DFT results

We ran HSE06 on r²SCAN geometries on a Ga atom (bonded to 4 O; 3.47 Å from the defect) at an O vacancy holding one H (charge -1; as H on metal; the missing O was bonded to 2 Ga and 1 Zn; nearest metals Ga at 1.5 Å, Ga at 1.6 Å, Zn at 2.0 Å, Ga at 3.5 Å and Zn at 3.5 Å) in amorphous phase of In-Ga-Zn-O with 1:3:2 cation stoichiometry (remark: such values missed their lab check; a learned potential made the glass; metals trap two of the electrons, and in HSE06 such forms are almost never as stable as charge +1) and found that its gallium-71 quadrupolar coupling C_Q is 17.5 MHz.
When the reaction Si-O + H2 → Si-H + H-O of one molecule with one Si-O bond in compacted SiO2 glass (a single typical 1.62 Å bond between the attacked Si (bound to 4 O) and the leaving O (bound to 2 Si, bond angle 137°)) is calculated with r²SCAN on r²SCAN+rVV10 geometries (remark: barely checked against measurements; the glass is a bond-switching model; probably about 0.2 eV too low, to judge by coupled cluster on molecules), the transition-state energy relative to the gas-phase molecule and pristine glass is 2.85 eV and the reaction barrier measured from the molecule's most stable state beside the bond is 2.34 eV.
When CH3CH(CH3)OH(a) → CH3C(CH3)OH(a) + H(a) on the Mo(110) surface with a preadsorbed chlorine density of 8.0 atoms/nm² (surface cell area 1.12 nm²) is calculated with rev-vdW-DF2 (remark: this method missed its lab check on clean surfaces' barriers; the layer rearranges into a higher form than its reference, and a lower one may exist; the barrier may be too low, as DFT didn't follow the whole path), the forward barrier E_a,fwd, referenced to the adsorbed reactant is 1.45 eV and the apparent activation energy relative to the gas-phase reactant is 0.98 eV.
When one Ne atom in Al3O3N glass (at the TS, bottleneck of one cell, d(center–nearest atom) = 1.84 Å in the unperturbed host, guest–host d_min = 2.04 Å for Ne···Al) is calculated with r²SCAN+rVV10 (remark: a learned potential made the glass; bonds of the glass change; what the saddle joins is unconfirmed; the barrier is only a lower bound for its path), the Bader charge on Ne is -0.08 e, the max. atomic displ. (host atoms) is 1.43 Å, the glass strain energy is 1.25 eV and the strain energy remaining after removal of the gas is 0.69 eV.